HfTiSe2Te2 (P3m1, trigonal) by rVV10 -> elastic constant C33 43.22 GPa, elastic constant C44 11.86 GPa, Poisson's ratio (Hill average) 0.245
Sr2CaSbBrCl2 (P4/mmm, tetragonal) by PBEsol -> elastic constant C33 90.22 GPa, elastic constant C44 13.12 GPa, highest zone-centre vibration of the computed cell 243.7 cm⁻¹, Poisson's ratio (Hill average) 0.242, longitudinal speed of sound in a polycrystal 4.039 km/s, transverse speed of sound in a polycrystal 2.357 km/s
CdSnCl6 (R-3, rhombohedral) by LDA -> elastic constant C33 65.99 GPa, elastic constant C44 20.73 GPa, Poisson's ratio (Hill average) 0.299, longitudinal speed of sound in a polycrystal 3.965 km/s, transverse speed of sound in a polycrystal 2.123 km/s, elastic Debye temperature 248.2 K
Y3Cu2Al (P4/mmm, tetragonal) by PBEsol -> elastic constant C33 107.3 GPa, elastic constant C44 42.40 GPa, Drude plasma energy (mean over directions) 3.257 eV, Drude plasma energy (in the basal plane) 3.463 eV, Drude plasma energy (along c) 2.800 eV, resistivity times mean free path, ρλ (mean over directions) 19.44 10⁻¹⁶ Ω m²